First-principles data

Compound	Case	Functional	Remark	Result
(0001)-oriented wurtzite-type Al0.86Sc0.14N between N-terminated MoN(0001) electrodes at zero bias	8 cation planes thick, ordered alloy with zigzag chains of the rarer cation, NiAs-type MoN strained to fit the film, abrupt single-domain model, at the interface that the polarization points toward	r2SCAN+rVV10	not checked against measurements; an electrode reconstructed	number of contacts from film Al to electrode Mo, normalized by interface area 4.9 per nm²; d_min(Al_film–Mo_electrode) 3.16 angstrom; average Al(film)–Mo(electrode) bond length 3.16 angstrom; number of contacts from film Sc to electrode Mo, normalized by interface area 4.9 per nm²; d_min(Sc_film–Mo_electrode) 3.31 angstrom; average Sc(film)–Mo(electrode) bond length 3.31 angstrom
CHF3 adsorbed on GaN(0001), with NH2 on three in four of the top Ga atoms and NH3 on the rest	coverage 0.95 per nm², intact	rev-vdW-DF2//r2SCAN+rVV10	not checked against measurements; the slab has an unscreened polarization field	adsorbate binding energy Eb (more negative = stronger binding) -0.20 eV
lone manganese atom on a free-standing one-layer InSe membrane with one missing Se atom in the top face	-	r2SCAN+rVV10	not checked against measurements; assumes that the spin changes freely; leaving the opening costs more	through-sheet diffusion barrier from the deepest site 1.34 eV
acetic acid adsorbed on GaAs(100)-(2×2), ending in As-S pairs	adsorbed without dissociation, 0.78/nm²	r2SCAN+rVV10	-	shortest O-H···S hydrogen bond length, from adsorbate H to acceptor S 2.28 angstrom; largest-magnitude change in C-O bond length on adsorption (signed) -0.027 angstrom; largest-magnitude change in O-H bond length on adsorption (signed) 0.017 angstrom; largest C-C bond length change, adsorbed minus free molecule -0.004 angstrom